Simulation summary

With LDA, we obtain for the (110) face of MgTi2Zr3 (space group P4/mmm, #123) (6.4 Å film) a calculated Eg of 0.0 eV.
Calculations on the (10-10) surface of MgPd3Au3 (space group P63/m) (12.8 Å film) with r²SCAN yield a calculated Eg of 0.0 eV.
With r²SCAN+rVV10, we obtain for the (001) face of nickel metasilicate (space group C2/c, #15) (7.3 Å film) (remark: doubtful: the cells may differ in a second way, such as a distortion that only some of them made, so their differences needn't come from the stated change) a calculated Eg of 1.2 eV.
Calculations on the (110) face of Ir2Sn3 (space group C2/c, #15) (10.3 Å film) with BLYP yield a calculated Eg of 0.0 eV.
Calculations on the (101) face of Mg5Pt3 (space group I4/mcm, #140) (7.0 Å film) with HSE06 yield a calculated Eg of 0.0 eV.
Calculations on the (10-10) surface of Hf6PdGa2 (space group P-62m) (6.7 Å film) with HSE06 yield a calculated Eg of 0.0 eV.
Calculations on the (10-10) face of CoGeW (space group P-62m, #189) (5.2 Å film) with HSE06 yield a calculated Eg of 0.0 eV.
With HSE06, we obtain for the (001) surface of Sr4CaO5 (space group I4/m) (10.1 Å film) a calculated Eg of 3.6 eV.